Computed values

Task: estimate the HSE06+D3(BJ) result for Hf2PtS5Se (P3m1) (+1% uniaxial strain along [1-100]) (remark: without LO-TO splitting).
Answer: highest Γ-point phonon frequency 356 cm^-1

Q: What does rVV10 give for C2BiSbO6 (R3m)?
A: The electron effective mass is 0.39 m_0.

Q: What does r²SCAN+D3(BJ) give for Te2Se (R3m) (+2.4% biaxial strain in the (0001) plane)?
A: The total energy per atom referenced to zero strain is 8.012 meV/atom and the average in-plane stress (tensile positive) is 1.688 GPa.

Q: What does SevenNet-0 (machine-learned potential) give for VMoGe4 (Cmmm, No. 65)?
A: The V/N is 15.2 Å³/atom.

Q: What does PET-OMat-S (machine-learned potential) give for SrCa2Mg6Sb6 (P-31m)?
A: The G_VRH is 24.65 GPa, the Hill-averaged Young's modulus is 61.23 GPa, the maximum zone-centre phonon frequency ω_max of the modelled cell is 245.8 cm^-1, the CaMg2Sb2–SrMg2Sb2 mixing energy (P-3m1 endmembers as reference) is 3.322 meV/atom, the Poisson's ratio from the Hill-averaged bulk and shear moduli is 0.242 and the polycrystalline P-wave velocity is 4.301 km/s.

Task: estimate the DFT-r2SCAN result for LaScCN2O2 (P3m1, No. 156) (constrained to the LaYCN2O2 lattice).
Answer: computed VBM–CBM gap 3.37 eV

Q: What does GAM give for Hf4CoZn (P4/mmm, No. 123)?
A: The computed VBM–CBM gap is 0.00 eV.

Task: estimate the DFT-HSE06 result for SrLi2SiTe4 (I-42m, No. 121) ((001) in-plane biaxial strain of +1.6%).
Answer: computed smallest direct gap 1.327 eV, total energy per atom referenced to zero strain 2.185 meV/atom and average in-plane stress (tensile positive) 0.721 GPa

Q: What does DFT-r2SCAN give for Au2CdSiS4 (Pmn21, No. 31) (constrained to the Au2ZnSiS4 lattice)?
A: The mean distance to the closest neighbouring atom is 2.233 angstrom and the mean bond length between the Cd site and its 4 nearest neighbours is 2.589 angstrom.

Task: estimate the DFT-r2SCAN result for BaPbTi2O6 (Pmm2).
Answer: mass density 6.862 g/cm^3, mean distance to the closest neighbouring atom 2.030 angstrom, a 3.929 angstrom, lattice parameter b 7.846 angstrom, c-axis length 4.210 angstrom and mean bond length between the Ba site and its 8 nearest neighbours 2.784 angstrom

Q: What does PET-MAD-S 1.6 (machine-learned potential) give for BaMgCu2Al2 (P-3m1)?
A: The V/N is 21.4 Å³/atom.

Task: estimate the DFT-HSE06 result for SrTiPt2Sn (I-4m2, No. 119).
Answer: formation energy from the elements -0.83 eV per atom

Q: What does vdW-DF2 give for Ag2Cu2InSn (I4mm, No. 107)?
A: The V/N is 21.6 Å³/atom.

Q: What does DFT-HSE06 give for PbMoF6 (R-3) (remark: without LO-TO splitting)?
A: The highest Γ-point phonon frequency is 629 cm^-1.

Q: What does HSE06+D3(BJ) give for In3GaSe2S2 (R3m, No. 160) (uniaxially strained by +1.5% along [11-20])?
A: The computed VBM–CBM gap is 1.38 eV.

Task: estimate the DFT-PBEsol result for Li2MgSnSe4 (I-4, No. 82).
Answer: Debye temperature from elastic constants 200.1 K